Computed values

RPBE ΔSCF on r²SCAN+rVV10 geometries gives a surface Cu atom (bonded to 9 Cu, and to N of the adsorbate; 0.2 Å above the adsorbate-free surface's top heavy atom) beside intact adsorbed HNEt2 on uncovered (111) face of copper (surface coverage 1.14 nm⁻²) (remark: its lab check passed, but had no case like this) a Cu 2p3/2 core-level binding energy relative to E_F (calibrated against one experimental peak) of 932.48 eV and a Cu 2p3/2 core-level shift with respect to the substrate line of -0.33 eV.